{"compound": "GaPt2Hf", "space_group": "P6_3/mmc, no. 194", "method": "DFT-PBEsol", "formation energy per atom [eV atom⁻¹]": -1.00}
{"compound": "Ag2Hg2P2Se5S3", "space_group": "P1", "method": "DFT-PBEsol", "formation energy per atom [eV atom⁻¹]": -0.17}
{"compound": "Cs2SiCl4Br2", "space_group": "I4/mmm, no. 139", "method": "MS-PBEl", "formation energy per atom [eV atom⁻¹]": -1.46}
{"compound": "Al2In4NSb2As3", "space_group": "Pm, no. 6", "method": "PET-OMat-S (machine-learned potential)", "formation energy per atom [eV atom⁻¹]": -0.09}
{"compound": "Ta2Co", "space_group": "I4/mcm", "method": "DFT-r2SCAN", "formation energy per atom [eV atom⁻¹]": -0.19}
{"compound": "AuGeBi", "space_group": "P3m1, no. 156", "method": "DFT-HSE06", "formation energy per atom [eV atom⁻¹]": 0.13}
{"compound": "full-Heusler Ga2IrLi", "method": "r²SCAN+rVV10", "remark": "doubtful: it includes the strain energy of another functional's geometry", "formation energy per atom [eV atom⁻¹]": -0.55}
{"compound": "Cs2KOBr", "space_group": "P4/mmm", "method": "DFT-PBEsol", "formation energy per atom [eV atom⁻¹]": -1.37}
{"compound": "L12 Co3Cr", "method": "DFT-r2SCAN", "formation energy per atom [eV atom⁻¹]": 0.28}
{"compound": "SnHfLaNaO6", "space_group": "R3, no. 146", "method": "SCAN+rVV10", "formation energy per atom [eV atom⁻¹]": -3.06}
{"compound": "Pt2TiLaGe2", "space_group": "P-3m1, no. 164", "method": "DFT-HSE06", "formation energy per atom [eV atom⁻¹]": -1.11}
{"compound": "Co2VTiP2", "space_group": "P-4m2, no. 115", "method": "DFT-r2SCAN", "formation energy per atom [eV atom⁻¹]": -0.80}
{"compound": "Ag2NiLa3", "space_group": "P4/mmm, no. 123", "method": "DFT-PBEsol", "formation energy per atom [eV atom⁻¹]": -0.21}
{"compound": "Mg2Ge4Te2SSe3", "space_group": "Cm, no. 8", "method": "MACE-MPA-0 (machine-learned potential)", "formation energy per atom [eV atom⁻¹]": -0.46}
{"compound": "Al4N3P", "space_group": "Pmm2, no. 25", "method": "vdW-DF3-opt2", "remark": "doubtful: it includes the strain energy of another functional's geometry", "formation energy per atom [eV atom⁻¹]": -1.16}
{"compound": "Zn3CdCaSe5", "space_group": "Imm2, no. 44", "method": "r²SCAN+rVV10", "formation energy per atom [eV atom⁻¹]": -0.99}
{"compound": "Fe4TiMg", "space_group": "F-43m, no. 216", "method": "SCAN", "remark": "doubtful: it includes the strain energy of another functional's geometry", "formation energy per atom [eV atom⁻¹]": -0.09}
{"compound": "ZnLa7", "space_group": "Fm-3m, no. 225", "method": "DFT-PBEsol", "formation energy per atom [eV atom⁻¹]": -0.03}
{"compound": "NiAgP", "space_group": "I4/mmm, no. 139", "method": "DFT (LDA)", "formation energy per atom [eV atom⁻¹]": -0.12}
{"compound": "ZrCd3", "space_group": "P4/mmm, no. 123", "method": "PET-OMat-S (machine-learned potential)", "formation energy per atom [eV atom⁻¹]": -0.08}
{"compound": "orthorhombic calcium zirconate", "method": "DFT (LDA)", "remark": "doubtful: it includes the strain energy of another functional's geometry", "formation energy per atom [eV atom⁻¹]": -3.72, "measured": "formation enthalpy -1766.9 kJ/mol (perovskite, 298.15 K)"}
{"compound": "TiTe3", "space_group": "P21/m", "method": "BEEF-vdW", "formation energy per atom [eV atom⁻¹]": -0.46}
{"compound": "NiZrGe2", "space_group": "P4/nmm, no. 129", "method": "DFT-PBEsol", "formation energy per atom [eV atom⁻¹]": -0.66}
{"compound": "Ga2Hf2La", "space_group": "I4/mmm, no. 139", "method": "rVV10", "remark": "doubtful: it includes the strain energy of another functional's geometry", "formation energy per atom [eV atom⁻¹]": -0.33}
{"compound": "LaMoN3", "space_group": "Pmc21", "method": "LAK", "formation energy per atom [eV atom⁻¹]": -1.14}
{"compound": "Al2RuZr", "space_group": "F-43m, no. 216", "method": "vdW-DF3-opt1", "formation energy per atom [eV atom⁻¹]": -0.51}
{"compound": "HfTeH2", "space_group": "R3m, no. 160", "method": "optB88-vdW", "formation energy per atom [eV atom⁻¹]": -0.54}
{"compound": "Hg3TeS2", "space_group": "C2, no. 5", "method": "r²SCAN+rVV10", "formation energy per atom [eV atom⁻¹]": -0.22}
{"compound": "Zn2AuSrGe", "space_group": "I4mm, no. 107", "method": "MS2", "remark": "doubtful: it includes the strain energy of another functional's geometry", "formation energy per atom [eV atom⁻¹]": -0.47}
{"compound": "Pt4S3Se3Te2", "space_group": "P3m1, no. 156", "method": "rVV10", "formation energy per atom [eV atom⁻¹]": -0.33}
{"compound": "CuIrCa", "space_group": "Imma, no. 74", "method": "PET-OMAD-S (machine-learned potential)", "formation energy per atom [eV atom⁻¹]": -0.32}
{"compound": "Pt2HfO6", "space_group": "P-31m, no. 162", "method": "MACE-MPA-0+D3(BJ) (machine-learned potential)", "formation energy per atom [eV atom⁻¹]": -1.59}